{"compound": "p(2×2) asymmetric-dimer reconstruction of clean Ge(100)", "system": "surface Ge atom (bonded to 3 Ge, and to Ta of the adsorbate; 0.4 Å below the adsorbate-free surface's top heavy atom) beside intact adsorbed TaCl5, θ = 0.78 nm⁻²", "method": "PBEsol ΔSCF on r²SCAN+rVV10 geometries", "remark": "its lab check passed, but had no case like this; a 3p hole stands in for the 3d one", "Ge 3d5/2 BE (vs. E_vac of the adsorbate-free surface, one-point calibration to experiment) [eV]": 33.55, "Ge 3d5/2 relative binding energy (substrate line set to zero) [eV]": -0.28}